Calculated properties

Formula; Case; Theory; Remark; Result
first-order saddle point along the gas-phase oxidative-addition pathway from Ni(PF3)3 + HCl to NiHCl(PF3)3; singlet path; ωB97X-D3(BJ); -; "magnitude of the imaginary frequency 658 cm-1; total Hirshfeld charge on the first reactant's atoms 0.16 e"
the transition state of the gas-phase oxidative addition Co(CO)2(NO) + Si2H6 → Co(SiH3)2(CO)2(NO); singlet path, step 1 of 2; ωB97X-D3(BJ); spin-contaminated; "magnitude of the imaginary frequency 166 cm-1; total Hirshfeld charge on the first reactant's atoms -0.05 e; magnitude of the net spin population on the first reactant's atoms 0.03"